Calculated properties

reaction Ir(MeCp)(cod)* + O* → Ir(cyclo[CCH2CH2CHCHCH2CH2CH])(MeCp)* + OH* on Ir(111) precovered with 5.0 O per nm², 1.61 nm² cell, cod: 1,5-cyclooctadiene
functional: harmonic transition-state theory on RPBE//rev-vdW-DF2
remark: may be too fast, as any rise to the separated fragments isn't counted
log10 k_fwd (s⁻¹ per site, unit coverages) at 200 °C: -2.9
log10 k_fwd (s⁻¹ per site, unit coverages) at 300 °C: -0.1
log10 k_fwd (s⁻¹ per site, unit coverages) at 400 °C: 1.9

Ti2AlC in P63/mmc, Re migration by the vacancy mechanism, on Al's site, paired with a vacancy of Al
functional: optB86b-vdW on r²SCAN geometries
remark: the same calculation in r2SCAN missed its lab check
extrinsic diffusion activation energy (fixed vacancy concentration): 0.53 eV

reactant-side complex (gas-phase oxidative addition, RhCl3 + PH3 → RhH(PH2)Cl3), S = 0
functional: ωB97X-D3(BJ)
remark: a ground state's spin is unsure
entropy minus the summed entropies of the isolated reactants, all at 1 bar and 298 K: -151.4 J/(mol K)

hydroxylated α-cristobalite SiO2(101) (single silanols, 4.9 OH/nm²), band of the O-H stretch of OH bonded to Ru and Si (one mode per cell) at the reacting site before the step O-Ru(C5H5)* + H2O + H2O → O-Ru(OH)* + CpH + H2O (earlier: RuCp2 binds at O-H and loses Cp as CpH), 1.6 nm² per periodic cell
functional: rev-vdW-DF2
remark: such values missed their lab check in r2SCAN+rVV10
harmonic frequency: 3664 cm^-1

bare W(110), Cl atom (bonded to Si; one of 2 alike) of intact adsorbed Si2Cl6, coverage 0.88 per nm²
functional: RPBE ΔSCF on r²SCAN+rVV10 geometries
remark: not checked against measurements; at best metastable, as a reacted form is lower; a charge-transfer final state, so the main line may lie higher
Cl 2p3/2 binding energy shift relative to Cl bonded to Si in gas-phase Si2Cl6 (work function of the adsorbate-free surface added): -1.16 eV

amorphous ternary oxide containing gallium and zinc in a mole ratio of 1 to 5, O atom (neighbours Zn at 1.88 Å (which has 4 O), Zn at 1.95 Å (4 O), Zn at 1.99 Å (4 O), Zn at 2.02 Å (4 O); 2.68 Å from the defect) at an O vacancy with one H 2.3 Å away (charge -1; as H on metal; the missing O was bonded to 2 Ga and 1 Zn; the metals nearest to the vacant site are Ga at 1.6 Å, Ga at 1.8 Å, Zn at 2.5 Å, Zn at 2.9 Å and Zn at 3.3 Å)
functional: DFT-r2SCAN
remark: not checked against measurements; a learned potential made the glass; metals trap two of the electrons, and in HSE06 such forms are almost never as stable as charge +1; without the cell's charged background, about 0.2 eV higher per unit of positive charge; with the core hole its sign may differ
initial-state oxygen 1s core-electron binding energy minus its mean value in the film without defects: -0.67 eV
change in the atom's initial-state O 1s binding energy on introducing the defect: -0.48 eV

one Pt adatom at the triangular-microfaceted B step of the Os(0001) surface
functional: transition-state theory on RPBE with r²SCAN+rVV10's prefactor
remark: the same calculation in r2SCAN+rVV10 missed its lab check on barriers
jump rate per path over the step edge to the lower terrace at 25 °C: 9.5e+06 s⁻¹
jump rate per path over the step edge to the lower terrace at 100 °C: 9.8e+07 s⁻¹
jump rate per path over the step edge to the lower terrace at 250 °C: 1.4e+09 s⁻¹
jump rate per path over the step edge to the lower terrace at 400 °C: 6.2e+09 s⁻¹

β-phase Si3N4 (0001) surface with areal densities of 6.0 NH2/nm² and 6.0 NH/nm², band of the N-C stretch of CH2 bonded to C and N (mixed with the C-C stretch of CH3 bonded to C; rock of CH3 bonded to C; the lower in wavenumber of 2 such; one mode per cell) at the reacting site after the step N-H* + Hf(NEtMe)4 → N-Hf(NEtMe)3* + HNEtMe, 1.5 nm² per periodic cell
functional: DFT-PBEsol
remark: the product may have lower forms
d_avg of the bonds involved in the stretching mode: 1.448 Å

amorphous ternary oxide containing indium and zinc in a mole ratio of 1 to 5, Zn atom (with a share of the trapped electrons; neighbours O at 1.95, 1.95 and 2.07 Å; nearest metal In at 2.68 Å; 1.95 Å from the defect) at an O vacancy (charge 0; the missing O was bonded to 2 In and 2 Zn; nearest metals In at 1.2 Å, Zn at 2.0 Å, In at 2.5 Å, Zn at 2.7 Å and Zn at 3.6 Å)
functional: LAK ΔSCF on r²SCAN geometries
remark: not checked against measurements; a learned potential made the glass
ΔEB(Zn 2p) with respect to the pristine-film Zn average: -0.08 eV

FSG (SiOF) with 7 at.% F (modeled as Si36F8O68), reaction Si-O + H2S → Si-SH + H-O of one molecule with one Si-O bond, representative scissile bond of 1.61 Å, attacked Si center 4-fold coordinated by O, departing O 2-fold by Si with a bond angle of 168°
functional: r²SCAN+rVV10
remark: the glass is a bond-switching model
zero-point energy correction to the pre-reaction complex energy (relative to the free gas and the empty glass): 0.10 eV
ZPE correction to the reaction energy (from the gas-phase molecule and pristine glass): 0.14 eV

the reaction Si3H8* → SiH3SiH2* + SiH3* on Si-terminated CoSi2(111) precovered with 3.6 CO per nm², 1.12 nm² cell
functional: harmonic transition-state theory on optB88-vdW//rev-vdW-DF2
remark: the same calculation in rev-vdW-DF2 missed its lab check on clean surfaces' barriers
log10 kf(200 °C) in s⁻¹: 1.2
log10 kf(300 °C) in s⁻¹: 3.0
log10 kf(400 °C) in s⁻¹: 4.2
log10 γ (reaction probability per gas-phase collision with the surface, no blocking by the layer, 300 °C): -8.4

surface reaction N2O* → N2* + O* over Rh(111) at a Me-amd coverage of 2.5 per nm², 1.57 nm² cell, Me-amd: N,N'-dimethylacetamidinate
functional: optB88-vdW//rev-vdW-DF2
remark: the same calculation in rev-vdW-DF2 missed its lab check on clean surfaces' barriers
intrinsic activation energy of the surface step, from the adsorbed reactant: 0.03 eV
Ea,rev (from separately adsorbed products): 2.42 eV
energy of the activated complex relative to the reactant in the gas phase: -0.96 eV

In-Ga-Zn oxide (amorphous, 1:2:1 metal atomic ratio), Ga atom (bonded to 5 O; 3.66 Å from the defect) at an O vacancy (charge 0; the missing O was bonded to 2 In, 1 Ga and 1 Zn; nearest metals Zn at 1.7 Å, In at 2.1 Å, In at 2.1 Å, Ga at 2.5 Å and In at 3.3 Å)
functional: DFT-r2SCAN
remark: not checked against measurements; a learned potential made the glass; with the core hole its sign may differ
initial-state gallium 1s core-electron binding energy minus its mean value in the film without defects: -0.08 eV
change in the atom's initial-state Ga 1s binding energy on introducing the defect: 0.05 eV

the reaction H2O2* → OOH* + H* on Mo(110) precovered with 8.9 Cl per nm², 1.12 nm² cell
functional: harmonic transition-state theory on optB88-vdW//rev-vdW-DF2
remark: the same calculation in rev-vdW-DF2 missed its lab check on clean surfaces' barriers; an adsorbed state may be short-lived; only a state on top of the layer, and a chemisorbed one may have been missed; only an estimate, as no saddle converged; may be too fast, as any rise to the separated fragments isn't counted; a reactant or product has no intact minimum
log10 kf(200 °C) in s⁻¹: 1.7
log10 kf(300 °C) in s⁻¹: 3.3
log10 kf(400 °C) in s⁻¹: 4.5

Si diffusion along the Σ11 (113)[1-10] symmetric tilt grain boundary in fcc Al
functional: RPBE
remark: the same calculation in r2SCAN missed its lab check
E_seg relative to the most stable bulk Al site (negative = bound): -0.11 eV

amorphous ternary oxide containing indium and gallium in a mole ratio of 1 to 1, O atom (bonded to 2 In and 2 Ga; 2.54 Å from the defect) at an O vacancy holding one H (charge +1; as H on metal; the missing O was bonded to 1 In and 2 Ga; nearest metals Ga at 1.9 Å, In at 2.2 Å, Ga at 2.4 Å, Ga at 2.9 Å and Ga at 3.5 Å)
functional: DFT-r2SCAN
remark: such values missed their lab check; a learned potential made the glass
¹⁷O quadrupole coupling C_Q (eQV_zz/h): 2.89 MHz
quadrupolar asymmetry parameter ηQ: 0.40

GaAs (gallium arsenide), defect pair of an As monovacancy and N incorporated on the As sublattice, charge state +3, Cs symmetry
functional: HSE06 at r²SCAN's lattice
shortest defect bond length d_N-Ga from a single-k-point calculation in the 64-site supercell: 1.960 Å

splitting of surface-bound Si3H8 into adsorbed SiH3SiH2SiH2 and one hydrogen adatom on the silicon-terminated (10-12) face of NbSi2 precovered with 16.3 fluorine atoms per square nanometer, slab cell with a surface area of 1.53 nm²
functional: rev-vdW-DF2
remark: the layer has a lower arrangement that the search missed; the barrier may be far too high, as the path may not begin at the reactant's lowest pose; the surface itself rearranges; counts from the reactant's rearranged layer; the top may be too high, as its layer is in a higher form than the reactant's; may include a further rebuilding of the surface
r(Si···H) of the scissile bond in the transition structure: 2.12 Å
magnitude of the imaginary vibrational wavenumber at the saddle point, slab kept rigid: 535 cm^-1
net charge on the adsorbate at the saddle point (Bader partitioning): -0.03 e
ΔE_ZPE‡ for the forward reaction: -0.05 eV

OH-terminated amorphous InGaZnO4 (6.9 OH nm⁻²), loss peak (mostly the O-H stretch of hydrogen-bonded OH bonded to Ga and In) in the infrared difference spectrum (after less before, reacting groups only, field normal to the surface, 20 cm-1 line width) of the step O-H* + HfCl4 → O-HfCl3* + HCl, 1.2 nm² per periodic cell
functional: r²SCAN+rVV10
remark: not checked against measurements; one small patch, and a learned potential made the glass; the product may have lower forms
IR intensity loss per cell (equivalent single line of the same peak height): 9.2 km/mol

O vacancy with added H near the amorphous La2O3/amorphous SiO2 interface, at a depth of 0.5 Å in amorphous La2O3 from interface 1
functional: HISS
remark: one site in one model; a metastable level in HSE06; the passivant doesn't stay bonded at the defect; includes a wider rearrangement of the stack; an unsure charge correction; the same calculation in HSE06 missed its lab check
(+2/+1) charge transition level above the VBM of amorphous La2O3: 2.18 eV

bare InN(0001)-2×2 surface with In adatoms, reaction GeH4(g) → GeH3* + H* (dissociative adsorption; GeH3 goes to the In rest atom and H to the In adatom) at an adatom and the nearest rest atom (bare In and bare In), in-plane supercell area 1.30 nm²
functional: r²SCAN+rVV10
remark: its electronic state is in doubt; the path was followed in a higher electronic state; the surface has already gained unpaired spins
zero-point energy correction to the activation energy from the adsorbed state: -0.10 eV
ZPE contribution to the adsorption energy of the precursor state before reaction: 0.00 eV

TaC (tantalum carbide) in Fm-3m, vacancy-mediated In diffusion, substituting for C, as a complex with a vacant C site
functional: RPBE on r²SCAN geometries
remark: not checked against measurements
solute–vacancy binding energy (positive = attractive): 0.17 eV

CH3CH(CH2)CH3 ligand loss from adsorbed Al(CH3CH(CH2)CH3)2, Al(CH3CH(CH2)CH3)2* → Al(CH3CH(CH2)CH3)* + CH3CH(CH2)CH3*, on the Al-terminated Ni2Al3(10-11) surface
functional: rev-vdW-DF2
remark: the saddle has no imaginary mode on a rigid slab
r(Al···C) of the scissile bond in the transition structure: 2.50 Å
net charge on the adsorbate at the saddle point (Bader partitioning): -0.59 e
ΔE_ZPE‡ for the forward reaction: 0.00 eV

elementary step *PF → *F + *P on the Al/Ru-terminated (110) surface of RuAl
functional: r²SCAN+rVV10//rev-vdW-DF2
remark: not checked against measurements; the slab's lower magnetic state isn't used
surface reaction energy ΔE, each adsorbate in its own cell: -0.58 eV